Cl4 Cs1 H18 N6 O8 Ru1 (R-3)
functional: r2SCAN+rVV10
K0: 22 GPa

As3 Ca1 Pd4 (P4/mmm)
functional: r2SCAN
stiffness matrix element C11: 166 GPa
stiffness matrix element C12: 68.4 GPa
stiffness matrix element C13: 96.8 GPa
stiffness matrix element C33: 156 GPa
stiffness matrix element C44: 31.4 GPa
stiffness matrix element C66: 17.5 GPa

RaLa2Cr2O7 (I4/mmm)
functional: r2SCAN+U
n-type DOS effective mass: 1.2 m₀
effective density of states at the conduction band edge at 300 K: 3.4e+19 per cm³
spacing of the two lowest conduction bands in the spin channel of the CBM: 0.13 eV
mh*: 3.3 m₀
hole DOS mass mdh: 4.3 m₀
Nv at 300 K: 2.2e+20 per cm³

Nb2 Ni1 S5 (C2/m)
functional: HSE06
maximum absolute local magnetic moment on Ni (atomic-sphere integration): 0.92 Bohr magnetons
maximum absolute local magnetic moment on Nb (atomic-sphere integration): 0.14 Bohr magnetons

C7H13FeNO9 (P-1)
functional: r2SCAN+U+rVV10
hole effective mass mh* at 18° to the [111] axis: 42 m₀

Ni2IrCu2Zn2 (C2/m)
functional: r2SCAN
modulus of rigidity (G): 63.7 GPa
elastic modulus: 171 GPa
Poisson ratio: 0.35
mass density: 11.1 g/cm3
bulk modulus −V(∂P/∂V): 185 GPa
universal anisotropy index A^U: 1.8

Ta4W3Pt (Pmmm)
functional: r2SCAN
average volume per atom: 16.8 Å^3/atom

Ba2 Co5 Cu3 O24 Sr6 (P2)
functional: r2SCAN+U
zz component of the Ba electric-field-gradient tensor in its principal axis system: 3.30 ×10²¹ V/m²
quadrupole asymmetry parameter for barium: 0.52
unsigned quadrupole coupling constant (QCC) of Ba: 18.8 MHz
highest-frequency Ba NQR line: 9.82 MHz